Calculated properties

| crystal | symmetry | case | functional | remark | result |
|---|---|---|---|---|---|
| Li4UO5 | I4/m, tetragonal | - | HSE | - | theoretical smallest direct gap 4.200 eV |
| PtIr2Ge4 | R-3m, rhombohedral | - | HISS | - | density of states within about 0.2 eV of the Fermi level 0.279 states/eV per atom |
| GeSeTe | Immm, orthorhombic | at 4.5 GPa | rVV10 | - | density of states within about 0.2 eV of the Fermi level 0.397 states/eV per atom |
| ordered Hf0.25Zr0.25Ti1.5Mn | I4/mmm, tetragonal | - | TM | - | theoretical band gap 0.00 eV |
| Ta5VRhNi | P1, triclinic | P1 order with 58% unlike pairs | LDA | - | density of states within about 0.4 eV of the Fermi level 0.963 states/eV per atom |
| LiSc2NbO6 | P21/c, monoclinic | - | HSE | - | volume 11.0 Å³/atom |
| Cs2Te3 | Cmc21 | +1% uniaxial strain along [100] | r²SCAN | - | hole mass (harmonic mean over directions) 1.296 m_e; energy relative to the unstrained cell 0.192 meV/atom; uniaxial stress, positive in tension 0.150 GPa |
| Zr5Ni2Pt | P-4m2, tetragonal | - | HSE | doubtful: it includes the strain energy of another functional's geometry | formation energy -0.31 eV/atom |